{"formula": "rhombohedral LiAsCl6", "sg": "#148", "xc": "GGA-PBEsol", "lowest optical phonon at the zone centre (negative if imaginary) [cm⁻¹]": 77.94}